Simulation summary

DFT-HSE06 gives Al on Hf's site next to Y on Hf's site in monoclinic HfO2 (P21/c) (charge -1, spin 1/2, about C1 symmetry, nucleus: Hf with 7 O at 2.07 to 2.21 Å, 3.17 Å from the atom with the most spin) (remark: this charge is never the stable one; the isotropic part lacks core polarization) a ¹⁷⁷Hf Fermi contact hyperfine interaction of -8.55 MHz and a dipolar ¹⁷⁷Hf hyperfine coupling constant T (A∥ = a_iso + 2T) of -0.38 MHz.